Calculated properties

DD-PBE0 on HSE06 geometries run on bixbyite In2O3 (space group Ia-3), C on O's site, charge +3, spin 1/2, about C1 symmetry, nucleus: In with 5 O at 2.09 to 2.18 Å, 4.19 Å from the atom with the most spin (remark: this charge is never the stable one) finished: quadrupolar coupling constant C_Q of ¹¹⁵In = 321 MHz, net spin within the atom's Voronoi cell = 0.017 electrons